Computed values

With r²SCAN, we obtain for Rh on the Hf site in ordered Hf<sub>0.5</sub>Zr<sub>0.5</sub>O<sub>2</sub> (Pc, No. 7) (μ<sub>tot</sub>(q = -2) = 1 μB, μ<sub>tot</sub>(q = -3) = 0 μB, q = -3 in a metastable atomic configuration) (remark: a lower electronic state was found; the host also self-traps holes; such barriers missed their lab check, and real ones can be far lower) a Marcus-theory energy barrier to hole capture, initial charge -3 of 1.29 eV.

With HISS, we obtain for the Al vacancy in rhombohedral AlLaO<sub>3</sub> (R-3c, No. 167) (μ<sub>tot</sub>(q = +1) = 2 μB, μ<sub>tot</sub>(q = 0) = 1 μB, q = 0 in a metastable atomic configuration) (remark: the same atoms are lower as another defect; the carrier changes its orbital on the way; such barriers missed their lab check, and real ones can be far lower) a Marcus barrier for electron capture in charge state +1 of 2.01 eV and a Marcus-theory energy barrier to hole capture, initial charge 0 of 0.02 eV.